Calculated properties

- trigonal C3HfTa2 in P-3m1: DFT-LDA density of states within about 0.4 eV of the Fermi level 0.274 states/eV per atom
- monoclinic AlGa3Sc2Si4Ta2 in C2: GGA-PBE mean distance from Ga to its 10 nearest neighbours 2.830 Å, mean distance from Al to its 10 nearest neighbours 2.820 Å